[DFT (r2SCAN)] W3Mo13 [Amm2]: mean W Bader volume = 16.7 Å3, mean Mo Bader volume = 15.4 Å3
[r2SCAN+rVV10] SrCdSn2Cl8 [P-1]: mean Sr Bader volume = 19.5 Å3, mean Cd Bader volume = 16.3 Å3, mean Sn Bader volume = 23.8 Å3, mean Cl Bader volume = 32.3 Å3
[r2SCAN+rVV10] C5H4Br13Cu5N [P-1]: mean N Bader volume = 13.7 Å3, mean H Bader volume = 5.1 Å3, mean Cu Bader volume = 12.4 Å3, mean C Bader volume = 9.8 Å3, mean Br Bader volume = 33.5 Å3
[r2SCAN+rVV10] Lu2CBr2 [R-3m]: mean Lu Bader volume = 13.5 Å3, mean C Bader volume = 19.1 Å3, mean Br Bader volume = 31.8 Å3